Simulation summary

Within DD-PBE0 on HSE06 geometries, a pair made of a Sn dopant on a Hf site and a Sr dopant on a Hf site in baddeleyite-type hafnium dioxide (charge -1, spin 1/2, about C1 symmetry, nucleus: Sr with 7 O at 2.27 to 2.52 Å, part of the defect, 4.45 Å from the atom with the most spin) (remark: this charge is never the stable one; the isotropic part lacks core polarization) is found to have an a_iso(⁸⁷Sr) of -11.8 MHz and an axial hyperfine constant b(⁸⁷Sr) (with A∥ = a + 2b) of -3.51 MHz.